First-principles data

Within PBEsol, WSnTe3Se [C2/m] (remark: doubtful: the cell and its end members may not have kept one structure) is found to have an enthalpy of mixing ΔH_mix from the Imma end members WSnTe₄ and WSnSe₄ of 3.7 meV per atom.